Calculated properties

interstitial O in loosely packed, low-density amorphous InGaZnO$_{4}$ (5.24 g/cm³) (at a site where it rests at charge 0 as a peroxide ion, with O bonded to In at 2.14 Å, In at 2.15 Å, and O bonded to Zn at 2.04 Å, In at 2.28 Å) was studied in HSE06 (remark: a learned potential made the glass; not checked against measurements, and a related check on crystals missed; a single hole may be bound too weakly; one site in one model; includes a lasting rearrangement of the glass), where its E$_{c}$ − ε(1−/2−) equals 1.67 eV and its ε(1−/2−) − E$_{v}$ equals 0.80 eV.